Computed values

(NH4)2KMoF6 in Fm-3m by DFT (r2SCAN) => formation enthalpy -1.54 eV/atom
Re2RuB2 in P63/mmc by DFT (r2SCAN) => formation enthalpy -0.28 eV/atom
BaCo2(PO4)2·H2O in C2 by r2SCAN+U => formation enthalpy -2.20 eV/atom
LaMg2Zn4 in P4/nmm by DFT (r2SCAN) => formation enthalpy -0.27 eV/atom
PH2Cl in Pnma by r2SCAN+D4 => formation enthalpy -0.27 eV/atom
ReNiOs in P21/m by DFT (r2SCAN) => formation enthalpy -0.07 eV/atom
Cs8Mn2S9 in P1 by DFT (r2SCAN) => formation enthalpy -1.16 eV/atom
NaAg3Te in P-3 by r2SCAN+rVV10 => formation enthalpy -0.27 eV/atom
TeO2 in Pmc21 by hybrid DFT (HSE06) => formation enthalpy -0.89 eV/atom; vs experiment: TeO2 (P41212): formation enthalpy -322.4 kJ/mol (298 K)
Gd4BiO4Br in Pmmn by r2SCAN+rVV10 => formation enthalpy -3.09 eV/atom
Ba5Mn2O9 in Imm2 by PBE+U => formation enthalpy -2.50 eV/atom
MnWO4 in I41md by DFT (PBEsol) => formation enthalpy -1.91 eV/atom; vs experiment: MnWO4 (monoclinic, P2/c): formation enthalpy -1305 kJ/mol (298 K)